When Pd3Cu3Ag4 [Cmmm, No. 65] is calculated with SevenNet-0 (machine-learned potential), the Debye temperature from elastic wave velocities is 213.2 K.
We ran PBEsol on SnCoRuMn [F-43m, No. 216] and found that its Debye temperature from elastic wave velocities is 393.9 K.
When Mg2Ge2PSb3 [C2] is calculated with r2SCAN, the Debye temperature from elastic wave velocities is 255.1 K.
When CuAgAl2Te4 [I-4] is calculated with HSE06, the Debye temperature from elastic wave velocities is 219.1 K.
When Hf2ZrN2O3 [Amm2] is calculated with MACE-MPA-0+D3(BJ) (machine-learned potential), the Debye temperature from elastic wave velocities is 442.7 K.
When Ag2Ba [P6/mmm, No. 191] is calculated with PBEsol, the Debye temperature from elastic wave velocities is 169.3 K.
We ran SevenNet-0 (machine-learned potential) on Pt2Pd3Yb [Cmmm, No. 65] and found that its Debye temperature from elastic wave velocities is 241.0 K.
When Sn4RuP4 [P1] is calculated with PET-OMat-S (machine-learned potential), the Debye temperature from elastic wave velocities is 334.9 K.
When PbSr3Te4 [P4/mmm, No. 123] is calculated with PBEsol, the Debye temperature from elastic wave velocities is 195.9 K.
When Sr3In2Sn2 [Immm] is calculated with PBEsol, the Debye temperature from elastic wave velocities is 214.9 K.
We ran PBEsol on Cu2SiS2Se [Imm2] and found that its Debye temperature from elastic wave velocities is 352.8 K.
We ran PBEsol on RhLaSi2 [P2_1/m, No. 11] and found that its Debye temperature from elastic wave velocities is 373.6 K.
We ran PET-MAD-S 1.6 (machine-learned potential) on Al5PAs4 [Imm2] and found that its Debye temperature from elastic wave velocities is 406.0 K.
We ran r2SCAN on Sr2SiGeS6 [Fm-3m] and found that its Debye temperature from elastic wave velocities is 383.7 K.
We ran EAM (force field) on Cu2Ni5 [C2/m] and found that its Debye temperature from elastic wave velocities is 447.1 K.
When α-PbO2-type germanium dioxide is calculated with HSE06, the Debye temperature from elastic wave velocities is 768.7 K. Measurements on GeO2 (tetragonal, P42/mnm) find a Debye temperature of 870 K.
When HfCs2Cl4Br2 [C2/m, No. 12] is calculated with PBEsol, the Debye temperature from elastic wave velocities is 114.6 K.
We ran MACE-MPA-0 (machine-learned potential) on NaGe6 [Cmcm, No. 63] and found that its Debye temperature from elastic wave velocities is 256.2 K.
When Zn2Pt3O8 [C2/m, No. 12] is calculated with MACE-MPA-0 (machine-learned potential), the Debye temperature from elastic wave velocities is 251.0 K.
When Cr4N [Fdd2, No. 43] is calculated with PBEsol, the Debye temperature from elastic wave velocities is 612.4 K.
We ran MACE-MPA-0 (machine-learned potential) on La6AlLuO2 [Pmma, No. 51] and found that its Debye temperature from elastic wave velocities is 245.5 K.
We ran HSE06 on GaAl2PSb2 [Imm2] and found that its Debye temperature from elastic wave velocities is 335.2 K.
We ran HSE06 on Ta2Pt2AlIn [P-4m2] and found that its Debye temperature from elastic wave velocities is 319.9 K.
When Fr2AgAuCl6 [I4/mmm] is calculated with PBEsol, the Debye temperature from elastic wave velocities is 138.6 K.